According to HSE06, a Ga atom (bonded to 3 N at 1.97 to 2.10 Å and 1 Ga at 2.67 Å; 1.8 Å from the defect's centre; 3.9 Å into the GaN from the interface at the N face (000-1) of GaN) at an N vacancy (charge -1; 3.6 Å into the GaN from the interface at the N face (000-1) of GaN) in a stack of pseudomorphic Al0.25Ga0.75N on GaN(0001) (remark: one small model of the interface; the alloy is an ordered stand-in) has a gallium partial atomic charge (IAO scheme, ground state) of 0.55 e. At the HSE06 level, a Ga atom (bonded to 3 O at 1.84 to 1.97 Å; 1.5 Å from the defect's centre; 3.8 Å into the amorphous InGaZn4O7 from the interface) at an O vacancy (charge 0; 2.7 Å into the amorphous InGaZn4O7 from the interface) in a stack of a-HfO2-coated a-InGaZn4O7 (remark: one small model of the interface) shows a gallium partial atomic charge (IAO scheme, ground state) of 0.26 e. At the HSE06 level, a Ga atom (bonded to 1 H at 1.54 Å, 1 O at 1.86 Å and 2 Sb at 2.72 to 2.77 Å; 0.2 Å into the GaSb from the interface) in a stack of Al2O3 on the Ga-terminated GaSb(001) surface (remark: one small model of the interface) shows a gallium partial atomic charge (IAO scheme, ground state) of 0.35 e. At the HSE06 level, a Ga atom (bonded to 2 O at 1.87 to 2.07 Å and 2 N at 1.96 to 1.97 Å; 2.6 Å from the defect's centre; 0.5 Å into the GaN from the interface at the Ga face (0001) of GaN) at an N vacancy with added 2 F (charge +1; 1.1 Å into the GaN from the interface at the Ga face (0001) of GaN) in a stack of Al2O3 on GaN(0001) (remark: one small model of the interface; the glass has partly ordered; includes a wider rearrangement of the stack) shows a gallium partial atomic charge (IAO scheme, ground state) of 1.02 e. At the HSE06 level, a Ga atom (bonded to 3 N at 2.01 to 2.03 Å; 1.8 Å from the defect's centre; 5.8 Å into the Al0.25Ga0.75N from the interface at the metal face (0001) of Al0.25Ga0.75N) at an N vacancy (charge 0; spin moment 1 μB; 5.8 Å into the Al0.25Ga0.75N from the interface at the N face (000-1) of Al0.25Ga0.75N) in a stack of Si3N4/Al0.25Ga0.75N (polar faces) (remark: one small model of the interface) shows a gallium partial atomic charge (IAO scheme, ground state) of 0.48 e.